Simulation summary

With r²SCAN on HSE06 geometries, we obtain for a nearest-neighbor $\mathrm{F_{O}}$–$\mathrm{F_{O}}$ pair in HfO$_2$ (Pca2$_1$) (charge +1, spin 1/2, on the O site with 3 Hf at a mean 2.10 Å and the O site with 3 Hf at a mean 2.10 Å, about C1 symmetry, nucleus: F with 3 Hf at 2.14 to 2.31 Å, part of the defect, 2.31 Å from the atom with the most spin) (remark: this charge is never the stable one; the electron may be partly the host's own) a net spin on the atom (in its Voronoi cell) of 0.068 electrons.